Simulation summary

* Al1 Ge1 Na1 O4 (P2/m, monoclinic): r²SCAN+rVV10 density 4.42 g/cm³, cohesive energy 5.25 eV/atom
* Co4 Cs6 O11 (C2/m, monoclinic): r²SCAN+U density 4.23 g/cm³, energy above competing phases 64 meV/atom
* In1 Li1 Se2 (Pna2₁, orthorhombic): DFT (r2SCAN) formation energy -1.1 eV per atom
* K1 P1 Zn1 (P2₁3, cubic): HSEsol magnetic moment 0.0 μB per atom
* La1 O3 Ti1 (R3̄c, rhombohedral): DFT (r2SCAN) spin polarisation of the current, negative for the minority spin 100 %
* I1 K4 Li1 O6 (C2/m, monoclinic): DFT (PBE) formation energy -1.3 eV per atom
* Fe1 O6 Sb1 Sr2 (P2₁/m, monoclinic): r²SCAN+U magnetic moment 0.0 μB per atom
* Ag1 F6 Rb1 Sc1 (I4̄m2, tetragonal): r²SCAN+rVV10 density 3.87 g/cm³, energy above competing phases 82 meV/atom, cohesive energy 4.51 eV/atom